Calculated properties

Crystal & System & Theory & Result \\
\hline
SrF2 surface with (111) orientation & top Sr atom (originally bonded to 7 F), 1.29 nm² supercell & r2SCAN+rVV10 & Bader charge of the Sr atom 1.72 e; minimum bond length of the Sr atom to the surface 2.47 angstrom \\
3C-carborundum & strontium dopant on a silicon site & r²SCAN & net atomic charge of Sr from Bader analysis, defect charge state +1 1.37 e; net atomic charge of Sr from Bader analysis, defect charge state 0 1.32 e; net atomic charge of Sr from Bader analysis, defect charge state -1 1.29 e \\